DFT-r2SCAN predicts that La₂RuCuI (R3m, rhombohedral) has a theoretical band gap Eg of 0.00 eV.

DFT-HSE06 predicts that KCu₂NbS₄ (P2, monoclinic) has a theoretical band gap Eg of 2.78 eV.

DFT-HSE06 predicts that LuTiNbO₆ (P1, triclinic) has a theoretical band gap Eg of 4.49 eV.

DFT-HSE06 predicts that ordered ZnSe₀.₅S₁.₅ (P2₁, monoclinic) has a theoretical band gap Eg of 2.17 eV.

DFT-HSE06 predicts that SrSbO3 (P21/c) has a theoretical band gap Eg of 2.01 eV.

DFT-HSE06 gives HfTiO4 (P2/c) a theoretical band gap Eg of 4.94 eV. As measured, HfTiO4 (orthorhombic, Pbcn) has an optical gap of 3.42 eV (nanostructure, nanocrystalline sputtered film, allowed indirect transition, optical transmission).

DFT-r2SCAN gives P₂S (Imm2, orthorhombic) a theoretical band gap Eg of 1.61 eV.

DFT-r2SCAN predicts that KPd₂Se₃ (P-3m1, trigonal) has a theoretical band gap Eg of 0.83 eV.